Simulation summary

* Sr-Sn compound Sr₂Sn in No. 62, (210) slab: r²SCAN surface energy γ 0.6 J/m2
* Ta₂O₉Te₂(110) surface in No. 14: r²SCAN surface energy γ 0.8 J/m2
* Ti-V-W compound TiVW₂ in No. 225, (211) slab: r²SCAN surface energy γ 3.0 J/m2
* TlKSiSe₃ in No. 12: r²SCAN V/N 31 Å³/atom